First-principles data

Task: estimate the transition-state theory on r2SCAN+rVV10 result for the reaction Hf(NMe2)4 → C8H23HfN4* + H* (by C-H scission; Hf(NMe2)4 = tetrakis(dimethylamido)hafnium) at a full inhibitor layer of pyridine (bound by pyridine → C5H4N* + ½ H2; 4.7 per nm²) on clean W(110) (10 Pa gas pressure, 1.48 nm² cell) (remark: not checked against measurements; the inhibitors move aside, over an unknown barrier; with estimated vibrations).
Answer: Arrhenius activation energy of the reaction from the adsorbed state at 250 °C 1.98 eV, log10(A / s⁻¹) for the reaction from the adsorbed state at 250 °C 8.5, log10(k/s⁻¹) from the adsorbed state at 250 °C -10.5, log10(k_−1/s⁻¹) for the reverse step at 250 °C 5.3 and log10 of the reaction probability per surface collision at 250 °C -24.1

Q: What does transition-state theory on rev-vdW-DF2//r2SCAN+rVV10 give for the reaction O-H* + Mo(C6H6)2 → O-Mo(C6H6)(C6H6·H)* at a full inhibitor layer of (dimethylamino)trimethylsilane (bound by SiMe3(NMe2) + H* → SiC3H9* + C2H7N; 2.8 per nm²), less one molecule per cell, on amorphous SiO2 with 4.1 OH per nm² (1.45 nm² cell, gas at 10 Pa) (remark: not checked against measurements; one patch of a glass that a learned potential made; the slab has a lower form; with estimated vibrations)?
A: The Arrhenius activation energy of the reaction from the adsorbed state at 250 °C is 2.09 eV, the log10(k/s⁻¹) from the adsorbed state at 250 °C is -8.1 and the log10(k_−1/s⁻¹) for the reverse step at 250 °C is 1.1.

Task: estimate the transition-state theory on optB88-vdW//r2SCAN+rVV10 result for the reaction [C4H9S]* + Mo(PhEt)2 → [C4H9S]Mo(PhEt)* + PhEt (Mo(PhEt)2 = bis(ethylbenzene)molybdenum) at a full inhibitor layer of butanethiol (bound by BuSH → C4H9S* + ½ H2; 5.6 per nm²), less one molecule per cell, on bare TiN(100) surface (10 Pa gas pressure, 1.78 nm² cell) (remark: not checked against measurements; from a constrained structure, not a true saddle; its electronic state is in doubt; the reference layer relaxed to a lower form; with estimated vibrations).
Answer: Arrhenius activation energy of the reaction from the adsorbed state at 250 °C 3.46 eV and log10(k/s⁻¹) from the adsorbed state at 250 °C -20.6

Task: estimate the transition-state theory on r2SCAN+rVV10 result for the reaction [C5H6O2]H* + Ta(NMe2)5 → [C5H6O2]Ta(NMe2)4* + HNMe2 (Ta(NMe2)5 = pentakis(dimethylamido)tantalum) at a full inhibitor layer of acetylacetone (enol) (bound by Hacac → C5H7O2* + ½ H2; 2.5 per nm²), less one molecule per cell, on clean Ru(0001) (10 Pa gas pressure, 1.57 nm² cell) (remark: not checked against measurements; with estimated vibrations).
Answer: Arrhenius activation energy of the reaction from the adsorbed state at 250 °C 0.37 eV, log10(A / s⁻¹) for the reaction from the adsorbed state at 250 °C 9.0, log10(k/s⁻¹) from the adsorbed state at 250 °C 5.5, log10(k_−1/s⁻¹) for the reverse step at 250 °C 5.9, E_a for desorption of the gaseous product (Arrhenius, 250 °C) 0.92 eV and log10 of the pre-exponential factor for product desorption in s⁻¹ at 250 °C 17.1

Q: What does transition-state theory on optB88-vdW//r2SCAN+rVV10 give for the reaction [C5H7O2]* + Hf(NEtMe)4 → NEtMe* + [C5H7O2]Hf(NEtMe)3 (Hf(NEtMe)4 = tetrakis(ethylmethylamido)hafnium) at a full inhibitor layer of acetylacetone (enol) (bound by Hacac + NH2* → C5H7O2* + NH3; 3.4 per nm²) on amorphous Si3N4 with 4.3 NH2 and 4.3 NH per nm² (1.16 nm² cell, gas at 10 Pa) (remark: not checked against measurements; from a constrained structure, not a true saddle; its edge-sharing tetrahedra may be unusually reactive; one patch of a glass that a learned potential made; other bonds change too; the slab has a lower form; with estimated vibrations)?
A: The Arrhenius activation energy of the reaction from the adsorbed state at 250 °C is 5.84 eV, the log10(k/s⁻¹) from the adsorbed state at 250 °C is -43.2 and the log10 of the reaction probability per surface collision at 250 °C is -54.7.

Q: What does transition-state theory on r2SCAN+rVV10 give for the reaction [C6H13S]* + HfCp(NMe2)3 → NMe2* + [C6H13S]Hf(C5H5)(NMe2)2 (HfCp(NMe2)3 = (cyclopentadienyl)tris(dimethylamido)hafnium) at a full inhibitor layer of hexanethiol (bound by HexSH + OH* → C6H13S* + H2O; 4.2 per nm²), less one molecule per cell, on a-HfO2 slab with 6.7 surface OH per nm² (10 Pa gas pressure, 1.19 nm² cell) (remark: not checked against measurements; from a constrained structure, not a true saddle; one patch of a glass that a learned potential made; with estimated vibrations)?
A: The Arrhenius activation energy of the reaction from the adsorbed state at 250 °C is 1.57 eV, the log10(A / s⁻¹) for the reaction from the adsorbed state at 250 °C is 8.1, the log10(k/s⁻¹) from the adsorbed state at 250 °C is -7.1, the log10(k_−1/s⁻¹) for the reverse step at 250 °C is -2.1 and the log10 of the reaction probability per surface collision at 250 °C is -18.6.

Task: estimate the transition-state theory on r2SCAN+rVV10 result for the reaction [C2H4S]H* + RuO4 → [C2H4S]ORuO2(OH)* at a full inhibitor layer of ethanethiol (bound by EtSH → C2H5S* + ½ H2; 6.1 per nm²) on clean Cu(111) (10 Pa gas pressure, 1.48 nm² cell) (remark: not checked against measurements; each molecule is taken to wait as the bound ion; the adsorbed precursor is ionized, so this holds only at about one per cell; with estimated vibrations).
Answer: Arrhenius activation energy of the reaction from the adsorbed state at 250 °C 1.03 eV, log10(A / s⁻¹) for the reaction from the adsorbed state at 250 °C 11.6 and log10(k/s⁻¹) from the adsorbed state at 250 °C 1.6

Task: estimate the transition-state theory on rev-vdW-DF2//r2SCAN+rVV10 result for the reaction SiMe2(C2H4CF3)(NMe2) → C7H15F3NSi* + H* (by C-H scission; SiMe2(C2H4CF3)(NMe2) = (dimethylamino)dimethyl(3,3,3-trifluoropropyl)silane) on clean Mo(110) (10 Pa gas pressure, 1.12 nm² cell) (remark: this method missed its lab check on sticking probabilities).
Answer: Arrhenius activation energy of the reaction from the adsorbed state at 250 °C 0.31 eV, log10(k/s⁻¹) from the adsorbed state at 250 °C 9.5, log10(k_−1/s⁻¹) for the reverse step at 250 °C 2.1 and log10 of the reaction probability per surface collision at 250 °C 0.0

Q: What does transition-state theory on optB88-vdW//r2SCAN+rVV10 give for the reaction O-H* + MoCl5 → O-MoCl4* + HCl at a full inhibitor layer of bis(dimethylamino)dimethylsilane (bound by SiMe2(NMe2)2 + H* → SiC4H12N* + C2H7N; 1.8 per nm²) on a-Al2O3 slab with 7.2 surface OH per nm² (10 Pa gas pressure, 1.11 nm² cell) (remark: not checked against measurements; from a constrained structure, not a true saddle; one patch of a glass that a learned potential made; the slab has a lower form; the top may be a constrained point on the way into the layer; with estimated vibrations)?
A: The Arrhenius activation energy of the reaction from the adsorbed state at 400 °C is 0.36 eV, the log10(k/s⁻¹) from the adsorbed state at 400 °C is 9.5, the log10(k_−1/s⁻¹) for the reverse step at 400 °C is 10.4 and the log10 of the reaction probability per surface collision at 400 °C is -1.9.